Computed values

Q: What does PET-OMAD-S (machine-learned potential) give for a neutral Ga-on-Cu antisite (site 1 of 2) in Cu6GaSn [P-6m2] (24-atom cell, from the pure elements)?
A: The ΔE_f is 0.12 eV.